DFT results

compound, space group, system, method, remark, result
AlCd2AgSe4(100), I-42m, 12.0 Å thick film, HISS, -, "calculated direct gap Eg,dir 2.331 eV"
Ni2TiHf(010), P21/m, 5.9 Å thick film, MS1, doubtful: it includes the strain energy of another functional's geometry, surface energy 2.31 J/m²
PbAgCs2Cl6, I4/m, "sulfur incorporated on the chlorine sublattice (site 1 of 2), on 1 of 18 sublattice sites", DFT-PBEsol, -, density of states within about 0.4 eV of the Fermi energy 0.296 states/eV per atom
NiIrSr2O6, I4/m, "lanthanum incorporated on the strontium sublattice, on 1 of 8 sublattice sites", r²SCAN+rVV10, -, total spin moment per cell 19 Bohr magnetons; highest spin moment of any atom 1.750 Bohr magnetons
PdRhLaSbAs(100), P4/nmm, 8.9 Å thick film, DFT-HSE06, doubtful: it includes the strain energy of another functional's geometry, surface energy 1.11 J/m²
RhFeBaP2, I-4m2, "neutral iron on the rhodium site, 25 atoms per supercell, pure elements as reference", DFT-r2SCAN, -, energy of formation 0.72 eV
Sc2S(10-10), P63/mmc, 11.9 Å thick film, DFT-PBEsol, -, surface energy 1.39 J/m²
In2GaPSb2, P3m1, "(11-20) surface, 6.5 Å film", DFT-HSE06, -, calculated band-gap energy 0.84 eV